formula; symmetry; functional; result
Ca3Y2Si3O12; Ia-3d; r2SCAN; average electron effective mass 0.70 m₀
Rb5Pu3O12; P-62m; HSE06; calculated band gap in one spin channel 3.84 eV
Sr2Ti6O11N2; Cm; r2SCAN; "average partial charge on strontium by Bader partitioning 1.68 e; average partial charge on titanium by Bader partitioning 2.26 e; average partial charge on oxygen by Bader partitioning -1.26 e; average partial charge on nitrogen by Bader partitioning -1.51 e"
BiPt2O4; I41/a; r2SCAN; "average partial charge on bismuth by Bader partitioning 2.03 e; average partial charge on platinum by Bader partitioning 1.03 e; average partial charge on oxygen by Bader partitioning -1.02 e"
Ca3DyAs3; Cc; r²SCAN+rVV10; "m_e* (13° from a*) 1.3 m₀; effective electron mass in the b direction 1.3 m₀; electron m* at 13° relative to the c axis 2.1 m₀"
Sr2Ag5In5; Pmmm; r2SCAN; Fermi-level density of states 0.39 per eV per atom
ordered Hf0.5Ti0.5Mn; P4/mmm; r2SCAN; "G 39.5 GPa; elastic modulus (E) 101 GPa; Poisson ratio (ν) 0.28; density ρ 8.53 g cm⁻³; hydrostatic bulk modulus 76.1 GPa; universal elastic anisotropy index 0.86"
KAcTiO4; P4/nmm; r²SCAN shifted to the HSE06 gap; "n_⊥c (λ = 589 nm) 2.02; refractive index at 589 nm for light polarized along c 2.05"